1. SiO2 (I41/amd), at 4 GPa: PET-OMat-S (machine-learned potential) H − H(P41212) 113.5 meV per atom